Computed values

[MACE-MPA-0 (machine-learned potential)] tetragonal Ni2TiSi2 (space group I4/mmm, No. 139): volume per atom = 13.1 A^3/atom
[GFN1-xTB (tight binding)] GaAl4P5 (space group I-4): volume per atom = 21.6 A^3/atom
[GAM] rhombohedral Al2In2NSb3 (space group R3m, No. 160): volume per atom = 29.3 A^3/atom
[BEEF-vdW] orthorhombic Bi3AuCu2Ba6 (space group Immm, No. 71): volume per atom = 37.5 A^3/atom